Calculated properties

At the r²SCAN level, F substituting for O (site 6 of 6) in Sr2H3B5O11 (space group C2) (1 in 22) (remark: doubtful: the cell isn't fully relaxed) shows a substitution energy of 3.6 eV.
According to PBEsol, AgBiF4 (space group P4/mmm) has an energy of formation of -1.9 eV per atom.
According to r²SCAN, the (010) facet of YNiAl3 (space group Pnma) (6.0 Å film) has a density of states within about 0.2 eV of the Fermi level of 0.611 states/eV per atom.
At the r2SCAN+rVV10 level, GeBi2Se4 (space group R-3m) shows an energy of formation of -0.4 eV per atom.
According to HSEsol+SOC, the (010) facet of K4ThO4 (space group C2/m) (7.5 Å film) has a calculated band gap of 2.3 eV.
According to PBEsol, Cu2CdGeSe4 (space group Fmm2) has a volume of 23 Å³ per atom.
At the vdW-DF2 level, the (100) facet of K2CdSnS4 (space group I-4) (14.5 Å film) shows an ionization potential of 6.0 eV.
At the r²SCAN level, SrAu2Ge2 (space group Cmme) shows a lattice constant a of 6.322 Å, a lattice constant b of 6.362 Å and a lattice constant c of 10.70 Å.
At the r²SCAN level, Vac_{P}^{×} (site 2 of 2) in Ta5As2P3 (space group P-6m2) (30-atom cell) shows a density of states within about 0.4 eV of the Fermi level of 0.288 states/eV per atom.
At the PBEsol+DMFT level, AlGaTiO5 (space group Cmc21) shows a largest lasting moment of a d shell in the paramagnet of 0.030 μB and a largest instantaneous moment of a d shell of 1.164 μB.
According to HSE06, Pt_{Mg}^{×} in Mg2Pt6B (space group P4/mmm) (36-atom cell) has a density of states within about 0.4 eV of the Fermi level of 0.447 states/eV per atom.
According to HSE06, NaAg3ZrSe4 (space group P-43m) has a lattice constant a of 6.353 Å, a density of 4.881 g/cm³, a mean distance to the nearest neighbour of 2.641 Å and a mean distance from Se to its 5 nearest neighbours of 2.715 Å.
At the r2SCAN+rVV10 level, WMoS3Te (space group Pm) shows a hole mass (harmonic mean over directions) of 1.016 m_e.
At the r²SCAN level, Ga substituting for Al (site 1 of 2) in Cu3Al (space group P3m1) (25% Ga) (remark: doubtful: differences from other cells or methods may come from unequal k-meshes, smearings or other settings) shows a lattice constant a of 2.640 Å and a lattice constant c of 16.39 Å.
At the PBEsol level, Sc_{Ca} (site 1 of 3) in breyite (monocalcium silicate) (space group P-1) (1 in 6) (remark: doubtful: the moment doesn't fit the electron count, so bands are partly filled on this k-mesh) shows a calculated widest gap near the Fermi level of 4.807 eV and a calculated gap between filled and empty levels of 0.000 eV.
At the SCAN+rVV10 level, a (110) film of Al2PAs (about 8 Å thick) shows an electron affinity of 4.4 eV.
At the r²SCAN level, Ga2Al2PAs3 (space group Fmm2) shows a lattice constant a of 7.951 Å, a lattice constant b of 7.952 Å and a lattice constant c of 11.23 Å.
At the PBEsol level, the (100) facet of ZrCoPt2 (space group I4/mmm) (7.8 Å film) shows a density of states within about 0.2 eV of the Fermi level of 0.920 states/eV per atom, a spin polarisation near the Fermi level of -38.47 % and a largest spin moment on one atom of 1.789 μB.
According to MN15-L, Ba2SO5 (space group C2) has a hole mass (harmonic mean over directions) of 2.048 m_e.
At the PBEsol+D3(BJ) level, Te_{In} in chalcopyrite copper indium disulfide (space group I-42d) (1 in 8) (remark: doubtful) shows a net spin moment of the cell of 0.255 μB and a largest spin moment on one atom of 0.052 μB.
According to LAK, a vanadium atom occupying a tin lattice site in Ti3Sn (space group Pm-3m) (1 in 8) (remark: doubtful: it includes the strain energy of another functional's geometry) has a substitution energy of 1.0 eV.
At the vdW-DF3-opt2 level, Cd substituting for Ge in Hf2Ge (space group I4/mcm) (1 in 8) shows a density of states within about 0.4 eV of the Fermi level of 0.593 states/eV per atom.
According to BEEF-vdW, CoPd2 (space group Immm) has a Poisson's ratio (Hill average) of 0.318, a longitudinal speed of sound in a polycrystal of 4.824 km/s, a transverse speed of sound in a polycrystal of 2.493 km/s and an elastic Debye temperature of 341.8 K.
At the LC-ωPBE level, CdPbTa2O7 (space group Imma) shows a calculated band gap of 8.5 eV.